First-principles data

| compound | space group | method | bulk elastic modulus [GPa] |
|---|---|---|---|
| Zn2SiO4 phase III | - | GGA-PBEsol | 83 |
| AgInPo2 | I-42d | r²SCAN+rVV10 | 37 |